Relaxed structures from a DFT study of an O vacancy near the interface of amorphous ZrO2 on amorphous SiO2

They can include metastable forms and reference structures, such as a clean host or a free molecule. Learned potentials proposed many of the starting structures, and made any amorphous part.

A periodic cell (O149Si35Zr40, charge +1, net moment 1 μB), relaxed in r2SCAN:
224
Lattice="11 0 0 0 11 0 0 0 24.5741" pbc="T T T"
Si 8.158 2.257 0.038
O 6.929 3.421 0.085
Zr 7.931 7.31 0.133
Zr 3.16 10.646 0.24
O 7.212 1.036 0.58
O 1.153 3.26 0.593
O 0.695 8.597 0.557
Zr 4.272 7.491 0.935
O 9.33 2.744 1.042
Zr 10.549 4.646 1.13
O 8.646 5.666 1.3
O 6.175 8.042 1.31
O 1.477 0.247 1.352
Zr 10.735 10.229 1.366
O 8.956 8.592 1.512
Zr 7.296 10.039 1.589
O 3.89 0.813 1.827
Zr 5.689 1.957 1.831
O 3.437 9.263 1.913
O 9.055 0.125 2.148
Zr 2.233 2.123 2.088
O 4.184 3.267 2.335
O 0.47 5.943 2.382
O 3.361 6.664 2.51
O 5.953 0.145 2.77
O 7.243 2.757 2.861
Zr 7.721 4.801 2.954
O 0.241 1.684 3.137
O 0.14 9.066 3.09
O 9.727 4.089 3.205
Zr 9.264 1.877 3.278
O 1.818 3.664 3.432
O 5.828 5.372 3.445
Zr 1.679 7.662 3.352
O 7.546 9.213 3.494
Zr 3.895 10.495 3.524
Zr 9.3 8.167 3.598
Zr 3.769 4.878 3.724
O 8.17 6.494 4.035
O 2.714 1.051 4.063
Zr 0.291 5.019 4.373
O 2.886 8.835 4.519
O 2.104 6.059 4.639
O 8.338 0.548 4.665
O 10.873 7.127 4.678
Zr 1.2 2.063 5.075
O 5.052 10.188 5.144
O 7.451 4.232 5.22
Zr 7.051 9.899 5.332
O 9.951 2.567 5.383
O 4.043 3.622 5.43
Zr 6.504 6.079 5.416
O 0.224 0.289 5.61
O 4.463 6.21 5.556
O 9.016 8.721 5.639
O 6.268 8.045 5.751
O 1.325 3.92 5.853
O 10.184 5.253 6.104
Zr 4.234 8.38 6.211
Zr 9.301 0.766 6.409
Zr 2.786 5.207 6.624
Zr 9.989 7.224 6.639
Zr 8.76 3.961 6.668
O 2.206 1.531 6.933
Zr 4.162 2.391 6.988
O 8.02 6.175 7.029
Zr 1.17 10.436 7.145
O 7.602 10.736 7.115
O 3.013 9.784 7.158
O 0.562 8.416 7.254
O 8.265 2.15 7.401
O 5.001 0.616 7.536
O 3.301 7.069 7.612
O 1.099 5.788 7.873
O 5.841 3.039 7.968
O 5.139 8.914 7.998
O 10.254 10.816 7.999
O 3.27 3.831 8.199
O 0.22 3.076 8.293
Zr 6.759 1.124 8.515
O 5.756 5.835 8.459
O 8.882 4.307 8.781
Zr 1.672 7.569 8.834
O 1.709 0.088 9.015
O 9.808 6.783 9.031
Zr 3.916 10.507 9.008
Zr 7.748 6.09 9.146
Zr 1.74 2.15 9.167
Zr 10.921 4.755 9.296
Zr 4.907 7.526 9.414
O 3.715 1.64 9.616
Zr 5.085 4.16 9.602
O 3.161 8.684 9.702
O 6.984 7.821 9.789
O 6.028 10.623 9.789
O 8.54 1.153 9.867
O 0.43 8.996 9.919
Zr 10.311 10.814 9.959
O 3.762 5.967 10.213
O 6.125 2.337 10.398
O 1.026 6.328 10.42
O 6.917 4.74 10.463
O 1.474 3.766 10.594
O 0.297 1.381 10.717
Zr 8.127 3.029 10.721
O 9.133 9.389 10.903
Zr 10.392 7.643 10.99
O 9.932 3.969 11.113
Zr 7.072 9.491 11.103
O 4.054 3.814 11.405
O 5.108 8.475 11.375
O 3.885 10.758 11.471
Zr 4.378 1.797 11.691
Zr 2.624 5.284 11.707
O 8.74 6.632 11.704
Zr 0.273 2.85 12.161
Si 4.17 9.413 12.326
O 7.37 10.917 12.408
O 2.433 2.013 12.53
O 8.211 2.396 12.598
O 0.46 7.301 12.642
O 7.162 8.164 13.028
O 2.868 8.741 13.02
O 5.674 1.758 13.164
Si 8.265 6.953 13.207
Si 7.222 1.274 13.265
O 3.465 6.049 13.341
O 1 4.404 13.377
O 5.166 9.742 13.604
O 0.303 1.787 13.854
Si 1.881 1.455 13.97
O 7.665 5.709 14.034
O 9.411 7.666 14.112
O 2.124 10.9 14.104
Si 0.021 7.478 14.179
Si 6.19 8.688 14.28
Si 2.231 9.347 14.399
O 9.668 4.229 14.704
Si 4.351 6.103 14.683
O 5.432 7.339 14.711
O 0.768 8.78 14.749
O 7.643 0.977 14.796
Si 0.256 4.639 14.839
O 5.042 4.638 14.835
O 2.735 2.192 15.108
O 0.397 6.225 15.114
Si 8.301 4.887 15.297
O 7.176 9.406 15.341
O 3.192 9.123 15.668
O 7.212 3.847 15.912
Si 7.818 10.821 15.893
O 3.55 6.315 16.09
O 0.762 3.888 16.166
Si 5.597 3.86 16.151
O 4.998 2.362 16.357
O 9.369 10.803 16.391
Si 3.452 1.914 16.532
O 8.701 5.937 16.477
O 3.204 0.396 16.984
O 0.424 1.366 17.032
Si 3.427 9.814 17.107
O 7.017 0.173 17.244
Si 1.016 2.858 17.387
O 5.043 4.66 17.468
Si 4.285 6.104 17.526
O 4.948 9.659 17.541
Si 10.123 0.574 17.611
O 2.618 2.8 17.608
O 5.506 7.128 17.79
Si 8.933 5.805 18.071
O 2.53 9.047 18.207
Si 6.225 10.246 18.282
O 9.231 1.712 18.375
O 8.887 4.245 18.433
O 10.284 6.537 18.568
O 3.198 6.445 18.679
O 0.298 3.312 18.769
O 7.048 8.946 18.798
O 10.476 10.51 18.786
O 7.768 6.45 18.939
Si 6.526 7.427 18.999
Si 9.727 3.071 19.109
Si 2.645 7.855 19.304
O 5.905 0.159 19.572
O 1.208 7.599 19.924
Si 10.666 7.198 19.997
Si 9.868 10.155 20.25
O 9.831 8.544 20.366
O 5.883 7.129 20.451
O 3.61 8.361 20.524
O 8.39 10.76 20.472
O 9.486 3.046 20.715
Si 6.952 0.421 20.77
O 7.095 2.013 20.982
O 10.413 6.123 21.201
Si 4.658 7.508 21.423
O 10.798 10.842 21.393
Si 8.236 2.882 21.715
O 3.875 6.193 21.957
O 6.322 10.791 22.105
O 7.587 4.277 22.229
O 5.319 8.381 22.642
Si 10.551 6.512 22.774
O 0.89 7.483 22.764
Si 0.283 0.26 22.864
O 0.861 1.79 22.867
O 2.446 4.037 22.946
O 5.03 4.086 23.01
O 8.685 2.119 23.091
Si 3.722 5.057 23.116
Si 6.061 9.708 23.239
O 1.582 10.204 23.193
O 9.259 7.326 23.274
Si 6.524 4.495 23.439
Si 1.858 2.745 23.737
Si 1.48 8.586 23.741
O 10.736 5.295 23.836
O 6.581 5.993 23.986
O 3.064 8.523 24.09
O 7.414 9.32 24.052
O 10.282 10.941 24.072
O 3.006 1.765 24.346
O 5.117 10.371 24.387
O 3.723 5.824 24.529

A periodic cell (O149Si35Zr40, charge -1, net moment 1 μB), relaxed in r2SCAN:
224
Lattice="11 0 0 0 11 0 0 0 24.5741" pbc="T T T"
O 7.059 3.623 0.07
Zr 8.059 7.338 0.132
Si 8.071 2.334 0.169
Zr 3.276 10.711 0.271
O 0.776 8.637 0.471
O 1.233 3.269 0.562
O 7.134 1.176 0.867
Zr 4.336 7.543 0.984
O 9.351 2.773 1.084
Zr 10.622 4.666 1.175
O 1.575 0.264 1.34
O 6.261 7.996 1.26
Zr 10.811 10.247 1.288
O 8.725 5.739 1.363
O 9.061 8.673 1.442
Zr 7.323 10.074 1.52
O 3.95 0.864 1.888
O 3.456 9.26 1.926
O 9.142 0.134 2.064
Zr 2.264 2.174 2.111
O 0.557 5.996 2.323
O 4.213 3.341 2.427
Zr 5.688 1.945 2.533
O 3.436 6.648 2.562
O 5.866 10.801 2.926
O 7.401 2.93 2.998
O 0.262 9.127 3.028
O 0.329 1.705 3.071
Zr 7.866 4.936 3.091
Zr 9.333 1.917 3.171
O 9.825 4.141 3.249
O 1.833 3.729 3.429
Zr 1.702 7.623 3.376
O 7.613 9.195 3.368
O 5.915 5.432 3.547
Zr 9.412 8.317 3.553
Zr 3.764 10.512 3.566
Zr 3.9 4.92 3.748
O 2.723 1.171 4.095
O 8.291 6.645 4.16
O 8.261 0.612 4.44
Zr 0.41 5.11 4.377
O 10.934 7.194 4.644
O 2.862 8.86 4.585
O 2.279 6.027 4.777
Zr 6.727 10.204 4.892
Zr 1.148 2.107 5.08
O 9.981 2.363 5.278
O 7.572 4.424 5.383
O 6.075 8.288 5.383
O 4.717 10.508 5.367
O 3.945 3.754 5.454
Zr 6.576 6.3 5.507
O 9.254 9.047 5.499
O 0.323 0.215 5.685
O 4.577 6.25 5.731
O 1.308 3.926 5.931
Zr 4.459 1.856 6.115
O 10.136 5.331 6.131
Zr 9.265 0.402 6.2
Zr 4.16 8.422 6.277
Zr 9.899 7.335 6.514
Zr 8.968 3.691 6.568
O 2.451 1.604 6.728
Zr 2.812 5.184 6.732
O 7.348 10.659 6.787
O 7.931 6.72 7.076
Zr 1.009 10.18 7.231
O 8.402 1.867 7.279
O 0.565 8.154 7.323
O 2.934 9.794 7.346
O 5.856 2.787 7.531
O 3.197 7.072 7.61
O 4.913 0.547 7.661
O 9.976 10.411 7.879
O 5.154 8.748 8.025
O 1.217 5.575 8.098
O 0.074 2.977 8.186
O 3.339 3.811 8.19
Zr 6.803 0.966 8.328
O 5.655 5.723 8.432
O 8.805 4.254 8.532
Zr 1.901 2.289 8.651
O 1.189 0.336 8.876
Zr 7.703 6.013 9.044
Zr 1.71 7.383 9.063
Zr 3.996 10.454 9.104
Zr 5.156 3.829 9.215
O 9.722 6.594 9.197
Zr 10.807 4.649 9.292
Zr 4.843 7.418 9.474
O 3.497 1.454 9.689
O 3.154 8.695 9.744
O 6.064 10.46 9.735
O 8.485 1.046 9.765
O 0.422 8.878 9.888
Zr 10.232 10.732 9.874
O 6.901 7.598 9.959
O 6.06 2.161 10.132
O 3.344 6.175 10.168
O 6.929 4.54 10.286
O 1.395 3.559 10.464
O 0.835 6.155 10.629
Zr 8.043 2.855 10.685
O 9.045 9.285 10.806
O 9.836 3.79 11.006
Zr 10.304 7.586 11.036
O 4.063 3.799 11.101
Zr 7.036 9.387 11.118
O 10.909 0.972 11.224
O 5.061 8.4 11.463
O 3.886 10.707 11.499
Zr 4.213 1.803 11.612
Zr 2.534 5.107 11.628
O 8.807 6.587 12.013
Zr 0.22 2.69 12.059
Si 4.146 9.383 12.384
O 7.298 10.873 12.374
O 2.389 2.02 12.559
O 8.024 2.373 12.59
O 0.329 7.689 12.721
O 5.535 1.71 13.074
O 2.861 8.747 13.145
Si 7.07 1.216 13.225
O 0.944 4.402 13.222
O 7.181 8.203 13.156
O 3.425 5.915 13.259
Si 8.286 7.019 13.453
O 5.144 9.773 13.644
O 0.292 1.92 13.945
Si 1.831 1.492 14.019
O 2 10.921 14.165
O 7.61 5.827 14.306
Si 10.998 7.575 14.28
Si 6.116 8.689 14.332
O 9.386 7.745 14.408
O 9.606 4.203 14.544
Si 2.231 9.386 14.508
Si 4.283 6.057 14.605
O 5.312 7.334 14.64
Si 0.203 4.607 14.678
O 7.463 0.938 14.772
O 5.034 4.625 14.835
O 0.392 6.183 14.98
O 0.846 8.738 15.008
O 2.761 2.206 15.113
Si 8.327 4.809 15.346
O 7.03 9.396 15.474
O 3.27 9.266 15.742
Si 7.665 10.851 15.926
O 7.196 3.804 15.959
O 3.479 6.299 16.017
O 0.674 3.887 16.052
Si 5.581 3.896 16.178
O 9.218 10.873 16.427
O 4.943 2.427 16.46
Si 3.391 1.994 16.58
O 8.948 5.629 16.592
O 0.319 1.41 17.035
O 3.116 0.5 17.094
Si 3.35 9.921 17.209
O 6.853 0.28 17.252
Si 0.901 2.925 17.321
Si 4.255 6.196 17.442
O 5.052 4.771 17.458
Si 10.021 0.621 17.629
O 2.502 2.906 17.586
O 5.456 7.267 17.645
O 4.805 9.771 17.82
Si 8.942 5.731 18.191
O 2.388 9.113 18.222
O 9.159 1.76 18.425
Si 6.168 10.359 18.366
O 3.191 6.539 18.613
O 0.182 3.418 18.691
O 10.282 6.478 18.677
O 7.726 6.58 18.727
O 7.031 9.046 18.762
O 10.393 10.535 18.776
O 8.728 4.284 18.858
Si 6.48 7.527 18.868
Si 9.692 3.066 19.237
Si 2.62 7.912 19.294
O 5.948 0.243 19.684
O 1.222 7.59 19.954
Si 10.685 7.191 20.065
O 5.846 7.163 20.309
Si 9.892 10.166 20.279
O 9.86 8.555 20.388
O 3.607 8.421 20.49
O 8.417 10.744 20.594
Si 7.008 0.478 20.871
O 9.657 2.87 20.853
O 7.2 2.065 21.002
O 10.468 6.13 21.275
O 10.912 10.858 21.337
Si 4.688 7.568 21.358
Si 8.354 2.841 21.822
O 3.925 6.266 21.941
O 7.786 4.302 22.204
O 6.337 10.929 22.219
O 5.401 8.476 22.509
O 1.057 7.478 22.741
Si 0.426 0.294 22.804
O 0.988 1.834 22.796
Si 10.687 6.55 22.834
O 5.191 4.192 22.897
O 2.593 4.071 22.963
Si 3.862 5.111 23.101
O 1.723 10.241 23.13
O 8.604 2.044 23.223
Si 6.129 9.726 23.249
O 9.444 7.432 23.322
Si 6.683 4.588 23.372
Si 1.97 2.769 23.719
Si 1.615 8.627 23.696
O 6.756 6.121 23.792
O 10.838 5.323 23.873
O 7.512 9.337 24
O 10.417 10.986 23.997
O 3.19 8.568 24.075
O 3.094 1.757 24.304
O 3.897 5.87 24.519
O 5.25 10.279 24.502

A periodic cell (O149Si35Zr40, charge +1, net moment 1 μB), relaxed in r2SCAN:
224
Lattice="11 0 0 0 11 0 0 0 24.5741" pbc="T T T"
Si 8.19 2.341 0.042
O 3.825 5.903 0.005
O 6.966 3.493 0.058
Zr 8.014 7.349 0.13
Zr 3.225 10.722 0.253
O 1.159 3.315 0.548
O 0.755 8.674 0.493
O 7.245 1.123 0.614
Zr 4.315 7.59 1.002
O 9.348 2.818 1.067
Zr 10.609 4.744 1.165
O 1.548 0.322 1.343
O 8.677 5.715 1.327
O 6.235 8.08 1.286
Zr 10.81 10.278 1.298
O 9.038 8.675 1.478
Zr 7.364 10.069 1.526
O 3.95 0.931 1.846
Zr 5.758 2.014 1.864
O 3.524 9.373 1.922
O 9.137 0.185 2.086
Zr 2.261 2.257 2.059
O 4.303 3.391 2.294
O 0.481 6.098 2.344
O 3.409 6.739 2.606
O 6.003 0.115 2.822
O 7.263 2.864 2.899
Zr 7.806 4.918 3.037
O 0.301 1.831 3.087
O 0.246 9.186 3.074
Zr 9.314 1.957 3.178
O 1.914 3.902 3.284
O 9.772 4.171 3.265
Zr 1.709 7.712 3.447
O 7.605 9.287 3.42
O 5.893 5.51 3.458
Zr 3.884 4.934 3.649
Zr 9.413 8.353 3.606
Zr 3.822 10.674 3.554
O 2.633 1.218 3.974
O 8.263 6.677 4.037
Zr 0.419 5.179 4.347
O 8.293 0.66 4.508
O 3.01 9.053 4.596
O 10.943 7.235 4.705
O 2.304 6.084 4.853
Zr 6.752 10.343 4.921
O 4.984 0.449 5.123
Zr 1.11 2.058 5.093
O 9.977 2.398 5.301
O 3.986 3.727 5.331
O 7.509 4.476 5.299
O 5.905 8.469 5.311
Zr 6.601 6.433 5.395
O 9.24 9.002 5.576
O 0.315 0.207 5.689
O 1.314 3.904 5.834
O 4.656 6.215 5.775
O 10.125 5.34 6.11
Zr 9.288 0.441 6.28
Zr 4.095 8.297 6.342
Zr 4.372 2.04 6.46
Zr 8.892 3.737 6.515
Zr 9.918 7.327 6.616
Zr 2.823 5.126 6.699
O 2.396 1.549 6.779
O 7.376 10.66 6.824
O 7.87 6.714 7.03
Zr 1.079 10.187 7.229
O 8.393 1.902 7.307
O 0.643 8.165 7.328
O 3.007 9.8 7.288
O 5.923 2.8 7.649
O 3.216 6.973 7.648
O 4.926 0.523 7.729
O 10.053 10.442 7.917
O 3.436 3.607 8.036
O 5.156 8.691 8.013
O 1.264 5.497 8.071
O 0.103 2.917 8.19
Zr 6.826 0.946 8.403
O 8.829 4.298 8.466
O 5.635 5.698 8.545
Zr 1.879 2.234 8.786
O 1.321 0.248 8.929
Zr 7.697 6.018 9.036
O 9.753 6.644 9.048
Zr 1.708 7.329 9.083
Zr 10.803 4.612 9.248
Zr 3.986 10.449 9.164
Zr 5.182 3.834 9.351
Zr 4.845 7.41 9.512
O 3.132 8.678 9.71
O 8.495 1.003 9.793
O 3.548 1.46 9.751
O 6.053 10.433 9.766
O 6.916 7.607 9.946
O 0.434 8.842 9.912
Zr 10.278 10.682 9.916
O 6.084 2.143 10.213
O 3.322 6.165 10.208
O 6.993 4.507 10.289
O 1.422 3.547 10.467
O 0.798 6.101 10.586
Zr 8.069 2.804 10.745
O 9.066 9.27 10.837
O 9.853 3.771 10.969
Zr 10.3 7.545 11.024
O 10.972 1.012 11.159
O 4.072 3.797 11.152
Zr 7.051 9.37 11.156
O 5.047 8.391 11.46
O 3.889 10.694 11.531
Zr 4.231 1.781 11.696
Zr 2.526 5.111 11.693
O 8.756 6.547 11.9
Zr 0.229 2.698 12.093
Si 4.15 9.362 12.415
O 7.315 10.869 12.387
O 2.39 2.046 12.583
O 8.091 2.346 12.641
O 0.357 7.573 12.683
O 5.581 1.71 13.118
O 7.164 8.162 13.117
O 2.855 8.723 13.145
O 0.927 4.42 13.231
Si 7.113 1.197 13.273
O 3.432 5.901 13.302
Si 8.259 6.952 13.365
O 5.163 9.739 13.659
Si 1.84 1.486 14.044
O 0.296 1.91 13.952
O 2.021 10.915 14.124
O 7.592 5.745 14.189
Si 10.991 7.545 14.245
O 9.374 7.674 14.298
Si 6.146 8.656 14.344
Si 2.204 9.379 14.494
O 9.628 4.233 14.635
Si 0.225 4.628 14.72
Si 4.302 6.038 14.654
O 5.344 7.306 14.667
O 7.51 0.907 14.804
O 5.036 4.599 14.865
O 0.78 8.771 14.928
O 0.419 6.202 15.015
O 2.79 2.176 15.128
Si 8.303 4.853 15.349
O 7.099 9.356 15.45
O 3.219 9.233 15.736
Si 7.732 10.802 15.94
O 7.215 3.817 15.975
O 0.756 3.889 16.049
O 3.514 6.294 16.068
Si 5.6 3.868 16.205
O 9.29 10.835 16.414
O 4.992 2.382 16.456
O 8.795 5.839 16.538
Si 3.439 1.959 16.593
O 0.377 1.408 17.005
O 3.156 0.467 17.099
Si 3.37 9.886 17.201
O 6.926 0.211 17.269
Si 0.967 2.915 17.317
O 5.052 4.716 17.492
Si 4.289 6.159 17.495
Si 10.087 0.61 17.605
O 2.563 2.883 17.596
O 5.522 7.19 17.708
O 4.852 9.711 17.741
Si 8.93 5.793 18.14
O 2.418 9.095 18.234
O 9.21 1.746 18.39
Si 6.183 10.31 18.361
O 8.768 4.27 18.616
O 10.296 6.5 18.626
O 0.236 3.415 18.673
O 3.228 6.526 18.661
O 7.03 9.012 18.825
O 10.469 10.544 18.766
O 7.771 6.551 18.907
Si 6.504 7.488 18.955
Si 9.714 3.096 19.133
Si 2.632 7.902 19.313
O 5.934 0.233 19.654
Si 10.68 7.205 20.028
O 1.227 7.572 19.959
Si 9.908 10.184 20.247
O 5.835 7.153 20.388
O 9.868 8.575 20.363
O 3.598 8.441 20.518
O 8.436 10.79 20.517
Si 7.019 0.498 20.812
O 9.612 3.026 20.755
O 7.189 2.09 20.969
O 10.43 6.158 21.253
Si 4.668 7.597 21.4
O 10.886 10.873 21.353
Si 8.333 2.931 21.727
O 3.89 6.313 22.005
O 7.682 4.332 22.216
O 6.397 10.943 22.184
O 5.375 8.509 22.56
O 0.995 7.526 22.744
Si 0.387 0.322 22.81
O 0.97 1.852 22.8
Si 10.632 6.587 22.803
O 2.511 4.138 22.973
O 5.093 4.193 22.974
O 8.742 2.165 23.115
Si 3.787 5.158 23.147
Si 6.117 9.786 23.238
O 1.689 10.27 23.155
O 9.368 7.441 23.305
Si 6.596 4.569 23.401
Si 1.915 2.821 23.714
Si 1.577 8.651 23.703
O 10.797 5.378 23.871
O 6.684 6.073 23.916
O 10.384 0.028 24.02
O 7.475 9.36 24.026
O 3.152 8.595 24.101
O 3.061 1.857 24.358
O 5.202 10.419 24.433

A periodic cell (O149Si35Zr40, charge +2), relaxed in r2SCAN:
224
Lattice="11 0 0 0 11 0 0 0 24.5741" pbc="T T T"
Si 8.163 2.257 0.028
O 6.923 3.409 0.089
Zr 7.918 7.311 0.118
Zr 3.15 10.646 0.247
O 7.222 1.03 0.58
O 1.128 3.26 0.609
O 0.683 8.577 0.556
O 9.325 2.751 1.044
Zr 4.258 7.495 0.951
Zr 10.535 4.654 1.127
O 8.624 5.664 1.306
O 6.156 8.035 1.32
O 1.461 0.227 1.384
Zr 10.72 10.199 1.358
O 8.951 8.579 1.522
Zr 7.309 10.034 1.599
O 3.877 0.825 1.845
Zr 5.696 1.94 1.802
O 3.443 9.261 1.924
Zr 2.194 2.106 2.093
O 9.059 0.123 2.158
O 4.182 3.296 2.317
O 0.454 5.935 2.412
O 3.344 6.628 2.546
O 5.952 0.144 2.752
O 7.219 2.758 2.862
Zr 7.708 4.802 2.945
O 0.135 9.042 3.101
O 0.235 1.704 3.159
O 9.691 4.096 3.215
Zr 9.256 1.879 3.286
O 1.813 3.66 3.443
Zr 1.655 7.646 3.399
O 5.797 5.35 3.47
O 7.564 9.219 3.51
Zr 3.887 10.501 3.531
Zr 3.782 4.849 3.644
Zr 9.3 8.149 3.622
O 8.143 6.485 4.038
O 2.718 1.063 4.09
Zr 0.25 5.008 4.396
O 2.874 8.83 4.528
O 8.344 0.557 4.679
O 2.128 5.994 4.677
O 10.908 7.118 4.711
Zr 1.206 2.094 5.092
O 5.064 10.183 5.129
O 7.397 4.24 5.248
Zr 7.069 9.905 5.349
O 9.919 2.604 5.392
O 3.906 3.717 5.451
Zr 6.491 6.099 5.453
O 0.214 0.335 5.624
O 4.46 6.242 5.608
O 9.012 8.696 5.662
O 6.276 8.06 5.773
O 1.262 3.943 5.888
O 10.126 5.279 6.114
Zr 4.238 8.41 6.21
Zr 9.293 0.813 6.427
Zr 8.706 4 6.696
Zr 2.704 5.293 6.667
Zr 9.964 7.225 6.722
O 2.198 1.579 6.973
Zr 4.132 2.446 7.017
O 7.98 6.177 7.075
O 3.008 9.843 7.131
Zr 1.158 10.469 7.148
O 7.593 10.774 7.12
O 0.544 8.471 7.296
O 8.261 2.184 7.442
O 4.987 0.675 7.49
O 3.249 7.115 7.609
O 1.048 5.846 7.823
O 5.816 3.088 7.978
O 5.112 8.948 7.992
O 10.236 10.836 8.017
O 3.28 3.945 8.159
O 0.212 3.095 8.309
Zr 6.734 1.169 8.507
O 5.739 5.88 8.539
O 8.861 4.337 8.822
Zr 1.643 7.621 8.853
O 1.673 0.085 9.037
O 9.8 6.847 9.007
Zr 3.907 10.547 8.98
Zr 1.69 2.143 9.227
Zr 7.748 6.137 9.246
Zr 10.879 4.755 9.312
Zr 4.887 7.572 9.432
O 3.685 1.703 9.558
Zr 5.051 4.215 9.642
O 6.961 7.899 9.748
O 3.143 8.747 9.693
O 5.997 10.667 9.739
O 8.507 1.132 9.896
O 0.43 8.982 10.037
Zr 10.283 10.814 9.976
O 3.69 6.053 10.247
O 0.963 6.328 10.338
O 6.093 2.354 10.406
O 6.884 4.738 10.505
O 1.443 3.796 10.616
O 0.264 1.388 10.735
Zr 8.102 3.031 10.746
O 9.13 9.37 10.915
Zr 7.079 9.563 11.048
O 9.918 3.965 11.137
Zr 10.438 7.63 11.097
O 4.007 3.867 11.414
O 8.656 6.543 11.449
O 5.137 8.535 11.357
O 3.941 10.823 11.489
Zr 4.374 1.869 11.713
Zr 2.533 5.409 11.755
Zr 0.269 2.853 12.197
Si 4.23 9.473 12.332
O 7.339 10.949 12.399
O 2.408 2.004 12.533
O 8.182 2.417 12.621
O 0.85 6.992 12.57
Si 8.291 6.903 12.988
O 7.216 8.136 12.951
O 2.921 8.794 12.985
O 5.654 1.792 13.195
Si 7.198 1.288 13.289
O 3.501 6.094 13.345
O 1.015 4.357 13.448
O 9.674 7.658 13.469
O 5.234 9.725 13.62
O 0.294 1.776 13.876
Si 1.876 1.455 13.988
O 7.833 5.738 13.976
Si 0.207 7.345 14.012
O 2.106 10.901 14.138
Si 6.279 8.657 14.245
Si 2.266 9.348 14.371
O 0.81 8.701 14.598
Si 4.399 6.115 14.677
O 5.528 7.31 14.696
O 7.639 0.961 14.805
O 9.681 4.137 14.773
O 5.059 4.636 14.808
Si 0.255 4.579 14.898
O 2.743 2.195 15.115
O 0.286 6.192 15.108
Si 8.341 4.894 15.295
O 7.314 9.357 15.274
O 3.189 9.095 15.655
O 7.22 3.883 15.882
Si 7.889 10.788 15.871
Si 5.607 3.859 16.128
O 3.594 6.338 16.078
O 0.803 3.906 16.242
O 5.03 2.353 16.327
O 9.446 10.814 16.347
Si 3.487 1.899 16.526
O 8.708 5.979 16.452
O 3.256 0.374 16.961
O 0.479 1.359 17.047
Si 3.472 9.792 17.085
O 7.104 0.083 17.241
Si 1.069 2.841 17.438
O 5.041 4.646 17.445
Si 4.286 6.088 17.529
O 5.009 9.626 17.462
Si 10.164 0.571 17.6
O 2.674 2.773 17.628
O 5.499 7.102 17.846
Si 8.958 5.815 18.05
O 2.589 9.036 18.203
O 8.979 4.243 18.35
Si 6.262 10.191 18.267
O 9.263 1.709 18.352
O 10.289 6.575 18.555
O 3.173 6.415 18.662
O 0.347 3.27 18.825
O 7.053 8.896 18.841
O 10.491 10.501 18.777
O 7.77 6.385 18.941
Si 6.538 7.375 19.042
Si 9.755 3.065 19.095
Si 2.664 7.839 19.296
O 5.917 0.135 19.53
O 1.22 7.623 19.918
Si 10.678 7.215 19.992
Si 9.876 10.16 20.241
O 9.836 8.552 20.375
O 8.4 10.774 20.448
O 5.915 7.074 20.504
O 3.646 8.325 20.511
Si 6.949 0.404 20.742
O 9.449 3.062 20.689
O 7.07 1.994 20.981
O 10.421 6.13 21.191
Si 4.67 7.48 21.441
O 10.798 10.847 21.394
Si 8.211 2.876 21.698
O 3.865 6.183 21.985
O 6.325 10.75 22.07
O 7.556 4.265 22.222
O 5.31 8.363 22.669
Si 10.549 6.516 22.764
O 0.89 7.485 22.759
Si 0.273 0.259 22.867
O 0.843 1.792 22.88
O 2.425 4.041 22.973
O 5.008 4.072 23.045
O 8.681 2.123 23.08
Si 3.707 5.052 23.143
Si 6.047 9.707 23.233
O 1.575 10.206 23.208
O 9.253 7.326 23.271
Si 6.509 4.484 23.442
Si 1.475 8.583 23.743
Si 1.834 2.747 23.751
O 10.727 5.306 23.842
O 6.578 5.981 23.992
O 3.058 8.525 24.105
O 7.392 9.323 24.069
O 10.274 10.934 24.078
O 2.974 1.765 24.376
O 5.094 10.403 24.357
O 3.713 5.822 24.558
